DFT results

Compound, Case, Functional, Remark, Log10 of the forward rate constant in s⁻¹ (200 °C), Log10 of the forward rate constant in s⁻¹ (300 °C), Log10 of the forward rate constant in s⁻¹ (400 °C), "Log10 of the backward rate constant in s⁻¹ (300 °C, per site at unit coverages)"
H2O* → OH* + H* on Cp-precovered Ir(211) (1.6 Cp/nm²), 1.82 nm² surface supercell, harmonic transition-state theory on rev-vdW-DF2, this method missed its lab check on clean surfaces' barriers, 8.4, 9.1, 9.7, 2.9